amorphous Ga-Zn oxide (Ga:Zn = 5:1), Ga atom (with a share of the trapped electrons; neighbours O at 1.89, 1.94 and 2.00 Å; nearest metal Ga at 2.41 Å; 2.54 Å from the defect) at interstitial H (charge -1; as a hydroxyl; nearest metals Zn at 2.5 Å, Ga at 2.5 Å, Ga at 2.6 Å, Ga at 2.6 Å and Ga at 2.8 Å)
functional: HSE06 ΔSCF on r2SCAN geometries
remark: not checked against measurements; a learned potential made the glass; metals trap two of the electrons; without the cell's charged background, about 0.2 eV higher per unit of positive charge
gallium 2p core-level binding energy minus its mean value in the film without defects: -0.06 eV

Ga2O3 in the amorphous phase, Ga atom (with a share of the trapped electrons; neighbours O at 1.85, 1.90 and 1.93 Å; nearest metal Ga at 2.47 Å; 3.62 Å from the defect) at interstitial H (charge -1; as a hydroxyl; nearest metals Ga at 2.4 Å, Ga at 2.4 Å, Ga at 2.6 Å, Ga at 2.6 Å and Ga at 2.6 Å)
functional: LAK ΔSCF on r2SCAN geometries
remark: not checked against measurements; a learned potential made the glass; metals trap two of the electrons; includes a lasting rearrangement of the glass; without the cell's charged background, about 0.2 eV higher per unit of positive charge
gallium 2p core-level binding energy minus its mean value in the film without defects: -0.87 eV